With mBJ, we obtain for cubic yttrium(III) oxide an average electron effective mass of 1.19 m_e.
Calculations on Zn2TiSnO6 (R3) (+0.5% uniaxial strain along [0001]) with vdW-DF2 yield an average electron effective mass of 1.28 m_e.
Calculations on Sn2GeSiO8 (#65) with DFT-PBE yield an average electron effective mass of 0.21 m_e.
With DFT-r2SCAN, we obtain for cubic perovskite cesium lead tribromide (+3% [110] uniaxial strain, lateral dimensions fixed) (remark: doubtful: the result may have an error that comes from the set-up or the analysis) an average electron effective mass of 0.26 m_e.
Calculations on InAl3P2As2 (#156) (at the lattice parameters of GaAl3P2As2) with r2SCAN+D3(BJ) yield an average electron effective mass of 0.36 m_e.
With DFT-PBEsol, we obtain for defect chalcopyrite cadmium gallium telluride (#82) ((100)-plane biaxial strain: +2%, cell clamped out of plane) an average electron effective mass of 0.10 m_e.
Calculations on ordered Sc0.875In0.125N (#12) with DFT-r2SCAN yield an average electron effective mass of 0.35 m_e.
Calculations on WMoS2Se2 (Pm) (+3% biaxial strain in the (001) plane, other dimensions held) with rev-vdW-DF2 (remark: doubtful) yield an average electron effective mass of 0.57 m_e.